{"compound": "InGaZnO₄ in the amorphous phase", "system": "H atom (neighbours Ga at 1.55 Å (which has 2 O); nearest O at 1.77 and 2.83 Å) at an O vacancy holding one H (charge 0; as H on metal; the missing O was bonded to 1 In, 1 Ga and 1 Zn; nearest metals Ga at 1.6 Å, In at 1.8 Å, Ga at 2.6 Å, Ga at 3.5 Å and Ga at 3.6 Å)", "method": "LAK on r2SCAN geometries", "remark": "not checked against measurements; a learned potential made the glass; the structure isn't a minimum in HSE06; this form is never the stable one in HSE06", "isotropic hyperfine coupling a_iso(¹H) [MHz]": 270, "principal hyperfine parameter A_ii of ¹H (smallest in magnitude) [MHz]": 267, "intermediate-magnitude principal value of the ¹H hyperfine tensor [MHz]": 268, "¹H hyperfine interaction along the principal axis of strongest coupling [MHz]": 277}